Task: estimate the BEEF-vdW result for CuAl2-type Ta2Ni (I4/mcm) (-1.5% biaxial strain in the (001) plane).
Answer: density of states N(E) averaged over approximately E_F ± 0.2 eV 1.054 states/eV per atom, strain energy per atom 9.777 meV/atom and mean in-plane stress (negative in compression) -6.440 GPa

Q: What does LDA give for BaCuGe3 (#107)?
A: The density of states N(E) averaged over approximately E_F ± 0.2 eV is 0.204 states/eV per atom.